Calculated properties

We ran DFT-PBEsol on a neutral Ni-on-S antisite in Ni2TlS2 (space group I4/mmm) (25-atom cell, from the pure elements) and found that its defect formation energy is 2.31 eV.

When V_Br^0 in KCsBrI (space group Pmm2) (under +1% of biaxial strain in the (100) plane (on the ordered crystal's own axes), 32-atom cell, from the pure elements) is calculated with PET-OMat-S (machine-learned potential), the defect formation energy is 3.37 eV.